Computed values

| Crystal | Symmetry | Method | Formation energy from the elements [eV atom⁻¹] |
|---|---|---|---|
| MgPd2 | Pnma | PBEsol | -0.6 |